Computed values

According to r²SCAN ΔSCF on r²SCAN+rVV10 geometries, a C atom (in C4H12NO3Si; bonded to 2 H, N and C) of the adsorbed product of the step O-SiH2(NEt2)* + O3 → O-SiH2(NEtCHMe-OOOH)* (earlier: SiH2(NEt2)2 binds at O-H and loses NEt2 as HNEt2) on α-cristobalite SiO2(101) with 4.9 single silanols per nm² (coverage 0.61 per nm²) (remark: not checked against measurements; the product may have lower forms) has a ΔBE C 1s vs. C bonded to 2 H, N and C in SiH2(NEt2)2(g) of 0.24 eV, an initial-state part of the C 1s shift (relative to C bonded to 2 H, N and C in gaseous SiH2(NEt2)2) of 0.77 eV and a final-state (screening) part of the C 1s shift (relative to C bonded to 2 H, N and C in gaseous SiH2(NEt2)2) of -0.53 eV.
At the PBEsol ΔSCF on r²SCAN+rVV10 geometries level, a C atom (in C4HF6; bonded to 2 C and F) of reacted hexafluorobutadiene (turned into C4HF6 (with H from the slab, on Hf and O)) on hydroxylated monoclinic HfO2(001), with 7.6 bridging OH per nm² (coverage 0.95 per nm²) (remark: not checked against measurements; other products may be lower) shows a C 1s core-level shift (CLS) vs. C bonded to 2 C and F in gas-phase C4F6 of -1.01 eV.